Simulation summary

Al diffusion in the Σ9 symmetric tilt grain boundary of fcc Cu with (114) boundary plane and [1-10] tilt axis
functional: RPBE
remark: the same calculation in r2SCAN missed its lab check
migration energy of the Al–vacancy pair on Cu sites along [1-10]: 0.53 eV
migration energy of the Al–vacancy pair on Cu sites along [22-1]: 0.61 eV
energy barrier for Al interstitial or interstitialcy migration along [1-10]: 0.42 eV